formula  case  method  remark  Si Bader charge (ground state) [e]  Bader charge on core-ionised Si, counting the hole's positive charge [e]
amorphous SiO2 with 4.1 OH per nm²  surface Si atom (bonded to 3 O, and to C of the adsorbate; 3.5 Å below the adsorbate-free surface's top heavy atom) beside reacted AlMe2(OiPr) (split into C4H10AlO (on O) and CH3 (on Si)), coverage 0.69 per nm²  r2SCAN on r2SCAN+rVV10 geometries  one small patch, and a learned potential made the glass; the surface is metastable, as it has a lower form; other products may be lower  3.13  3.02